DFT results

DFT-r2SCAN run on the bcc Mo(001) / 6.7 Cl atoms per nm² / bcc Mo(001) junction, listed from the bottom up, close-packed rows parallel (remark: an idealized interface; a lower electronic state may exist) finished: net Bader charge of the Cl normalized to interface area = -4.9 e/nm²